Formula, Space group, System, Theory, Result, expt.
Ca3Zn2Ga3, "Cmcm, orthorhombic", -, r2SCAN, density 4.33 g/cm³; energy above competing phases 22 meV/atom; cohesive energy 2.69 eV/atom; states at Fermi level 0.54 per eV per atom, -
InSbO2, "P6_3/mmc, hexagonal", -, r2SCAN, density 6.97 g/cm³; energy above competing phases 124 meV/atom; cohesive energy 3.98 eV/atom; states at Fermi level 0.14 per eV per atom, -
CaLa2PtO6, "P2_1/c, monoclinic", -, r²SCAN+rVV10, density 7.41 g/cm³; energy above competing phases -39 meV/atom; cohesive energy 6.22 eV/atom, -
SmScO3, Pnma, -, r2SCAN, density 6.37 g/cm³; energy above competing phases -26 meV/atom, -
LaMgCu2, P63/mmc, -, r2SCAN, density 5.79 g/cm³; energy above competing phases 30 meV/atom; cohesive energy 3.51 eV/atom; states at Fermi level 0.74 per eV per atom, -
GaS, "R-3m, rhombohedral", -, rev-vdW-DF2, density 3.84 g/cm³; energy above competing phases 5 meV/atom, "GaS (hexagonal (lamellar), P63/mmc): density = 3.86 g/cm³"
Sc4TaN5, "I4/m, tetragonal", -, r2SCAN, density 6.48 g/cm³; energy above competing phases 25 meV/atom; cohesive energy 6.84 eV/atom; states at Fermi level 0.22 per eV per atom, -
Hf32C16O, R-3m, no spin, r2SCAN, density 12.57 g/cm³; cohesive energy 7.54 eV/atom; states at Fermi level 0.553 per eV per atom, -
AuSn3Se2, "I4/mmm, tetragonal", -, r2SCAN, density 7.82 g/cm³; cohesive energy 3.34 eV/atom; states at Fermi level 0.27 per eV per atom, -
La2ZnBi4, "P-4m2, tetragonal", -, r²SCAN+rVV10, density 9.20 g/cm³; energy above competing phases -8 meV/atom; cohesive energy 3.68 eV/atom; states at Fermi level 0.32 per eV per atom, -
CsSH, "P2_1/m, monoclinic", -, r²SCAN+rVV10, density 3.10 g/cm³; energy above competing phases 37 meV/atom; cohesive energy 3.00 eV/atom, -
Si2Se, "Cmcm, orthorhombic", -, PBEsol, density 3.29 g/cm³; energy above competing phases 54 meV/atom; states at Fermi level 0.05 per eV per atom, -
Ti2Nb2C3N, "R-3m, rhombohedral", -, r2SCAN, density 6.52 g/cm³; energy above competing phases 18 meV/atom; cohesive energy 7.29 eV/atom; states at Fermi level 0.34 per eV per atom, -
Ag2PbO2, "C2/c, monoclinic", -, r2SCAN, density 8.55 g/cm³; energy above competing phases -11 meV/atom; cohesive energy 3.48 eV/atom, -
Ag3Sn2Si3P6, "I-43m, cubic", -, r2SCAN, density 4.90 g/cm³; energy above competing phases -49 meV/atom; cohesive energy 3.70 eV/atom, -
LaMg4Cu2, "P4_2/mnm, tetragonal", -, r2SCAN, density 4.09 g/cm³; energy above competing phases 28 meV/atom; cohesive energy 2.77 eV/atom; states at Fermi level 0.47 per eV per atom, -
Pb15Zr16TiO48, P1, -, r2SCAN, density 7.72 g/cm³; energy above competing phases 85 meV/atom; cohesive energy 6.15 eV/atom, -
Ti3NbSn2C2, "P3m1, trigonal", -, r²SCAN+rVV10, density 6.92 g/cm³; energy above competing phases -1 meV/atom; cohesive energy 6.24 eV/atom; states at Fermi level 0.48 per eV per atom, -
chalcopyrite ZnGeAs2, I-42d, -, r2SCAN, density 5.29 g/cm³; energy above competing phases -61 meV/atom; cohesive energy 2.99 eV/atom, density = 5.32 g/cm³ (chalcopyrite)
wurtzstannite Cu2ZnSiSe4, -, -, PBEsol, density 5.38 g/cm³; energy above competing phases 5 meV/atom, "density = 5.25 g/cm³ (orthorhombic, calculated from lattice parameters)"
Mg2MoO4, Pbca, -, r²SCAN+U, density 4.53 g/cm³; energy above competing phases 86 meV/atom, -
Ce4Pd3Sb8, "P-4m2, tetragonal", -, r2SCAN, density 7.87 g/cm³; energy above competing phases 4 meV/atom; cohesive energy 4.18 eV/atom; states at Fermi level 0.60 per eV per atom, -
RbHgI3, "P2_1/c, monoclinic", -, r²SCAN+rVV10, density 5.20 g/cm³; energy above competing phases -4 meV/atom; cohesive energy 2.09 eV/atom, -
antiperovskite Ni3CdC, -, -, r2SCAN, density 8.92 g/cm³; energy above competing phases 27 meV/atom; cohesive energy 4.51 eV/atom; states at Fermi level 0.88 per eV per atom, -
LiCuP, P4/nmm, -, r2SCAN, density 4.02 g/cm³; energy above competing phases 37 meV/atom; cohesive energy 3.41 eV/atom; states at Fermi level 0.33 per eV per atom, -
BaIrIn2, Cmcm, -, r2SCAN, density 8.82 g/cm³; energy above competing phases -3 meV/atom; cohesive energy 3.98 eV/atom; states at Fermi level 0.48 per eV per atom, -
TiSi, "P6_3/mmc, hexagonal", -, r2SCAN, density 3.80 g/cm³; cohesive energy 5.12 eV/atom; states at Fermi level 0.313 per eV per atom, "TiSi (orthorhombic, Pnma): density = 4.34 g/cm³ (printed as specific gravity)"
rhombohedral Bi2Se3, "R-3m, rhombohedral", -, r²SCAN+D4, density 7.41 g/cm³; energy above competing phases -73 meV/atom, density = 7.27 g/cm³ (solid at its melting point)
Ca2Pt3Sn5, "Pnma, orthorhombic", -, r2SCAN, density 9.49 g/cm³; energy above competing phases -35 meV/atom; cohesive energy 4.52 eV/atom; states at Fermi level 0.26 per eV per atom, -
Sr23Hf4OsO32, "Cmmm, orthorhombic", -, r2SCAN, density 5.58 g/cm³; energy above competing phases 100 meV/atom; cohesive energy 5.80 eV/atom, -
Sc2WC2, "C2/c, monoclinic", -, r2SCAN, density 7.07 g/cm³; energy above competing phases -38 meV/atom; cohesive energy 6.82 eV/atom; states at Fermi level 0.39 per eV per atom, -
Fe4Co5, "I4/mmm, tetragonal", -, PBEsol, density 8.75 g/cm³; energy above competing phases 36 meV/atom; states at Fermi level 0.88 per eV per atom, -